Computed values

compound, space group, case, method, remark, result
Mg1 Se4 Zn3, P-43m, "point defect Ru_Zn, chemically ordered alloy", DFT (r2SCAN), -, "distance from the Ru atom to its nearest neighbour, Se (charge +2) 2.38 Å; displacement of the Ru atom from the lattice site (charge +2) 0.02 Å; distance from the Ru atom to its nearest neighbour, Se (charge +1) 2.43 Å; displacement of the Ru atom from the lattice site (charge +1) 0.08 Å; distance from the Ru atom to its nearest neighbour, Se (charge 0) 2.56 Å; displacement of the Ru atom from the lattice site (charge 0) 0.01 Å"
As vacancy near the heterointerface of Al0.25Ga0.75As grown pseudomorphically on GaAs(001), -, "0.7 Å inside the GaAs layer from interface no. 1, 4-fold Ga coordination", TASK, one site in one model; a metastable level in HSE06; the same calculation in HSE06 missed its lab check, transition level above valence band of GaAs (+1/0) 0.67 eV; transition level above valence band of GaAs (0/-1) 0.58 eV
bilayer of GaSe-type In2SSe (S-In-In-Se from the bottom) on InSe in AbbA CbbC stacking, -, "sites labeled bottom to top, uppercase for anions and lowercase for cations, strained to the same lattice parameter", DFT-LDA, not checked against measurements, energy relative to AbbA BaaB stacking -6.70 meV per unit cell; interlayer spacing between the facing atomic planes 2.741 Å; electrostatic potential step (vacuum above minus below) 131.4 mV; interlayer shear mode of rigid layers 16.9 cm-1; interlayer breathing mode of rigid layers 23.8 cm-1
pristine (0001) facet of Ru, -, "ordered monolayer of the carboxylic acid C8H8O2 (R-COOH → RCOO* + ½ H2, R = benzyl), molecules packed at 3.97 per nm², 2 to a cell", optB88-vdW on rev-vdW-DF2 geometries, not checked against measurements, "reaction energy per molecule (from the uncoated surface and the gas, negative if favourable) -2.14 eV"